Formula  System  Theory  Remark  min E_seg vs. substitutional solute in bulk Rh (E_seg < 0: segregation favored) [eV]
silver impurity at the CSL Σ9 (114)[1-10] symmetric tilt boundary in fcc rhodium  one solute per 1.23 nm² of boundary area  GGA-PBEsol  the same calculation in r2SCAN missed its lab check  -0.75